Calculated properties

According to DFT (LDA), Cu3Al in Pmmn (remark: doubtful: it includes the strain energy of another functional's geometry) has a ΔHf of -0.22 eV per atom. In the lab, Cu3Al (phase not stated) shows a formation enthalpy of -16.8 kcal/mol (298 K). According to MACE-MPA-0 (machine-learned potential), Si7Ta6W in #12 has a ΔHf of -0.10 eV per atom. At the LAK level, SiGe3 in P3m1 (remark: doubtful: it includes the strain energy of another functional's geometry) shows a ΔHf of 0.06 eV per atom. According to DFT (PBEsol), Sc3In2Al3N8 in C2/m (C2/m order with 33% unlike pairs) has a ΔHf of -1.13 eV per atom. At the PBE+U level, LuFeO3 in Cc shows a ΔHf of -2.94 eV per atom. According to DFT (LDA), t-HfO2 (remark: doubtful: it includes the strain energy of another functional's geometry) has a ΔHf of -3.97 eV per atom. Experiment gives HfO2 (monoclinic, P21/c) a formation enthalpy of -1144.7 kJ/mol (298 K). At the DFT (LDA) level, CuNi in #187 shows a ΔHf of 0.01 eV per atom. At the DFT (PBEsol) level, Zr3SiC4 in P-43m shows a ΔHf of -0.01 eV per atom.